We ran GGA-PBEsol on cubic Al1 N1 (No. 216) (under [111] uniaxial tensile stress) (remark: not checked against measurements) and found that its critical engineering strain εc at peak tensile stress is 15 %.

We ran GGA-PBEsol on hexagonal Si (No. 194) (hexagonal-diamond structure, in tension along [10-10], other stresses relaxed) (remark: not checked against measurements) and found that its critical engineering strain εc at peak tensile stress is 20 %.

When cubic Mo3 Si1 (No. 223) (structure type Cr3Si, tensile axis ∥ [110], other σij = 0) is calculated with RPBE (remark: not checked against measurements; in r2SCAN an instability sets in before the peak), the critical engineering strain εc at peak tensile stress is 25 %.

When cubic Ba1 F2 (No. 225) (CaF2-type, under uniaxial tensile stress along [110]) is calculated with RPBE (remark: not checked against measurements; in r2SCAN an instability sets in before the peak), the critical engineering strain εc at peak tensile stress is 22.5 %.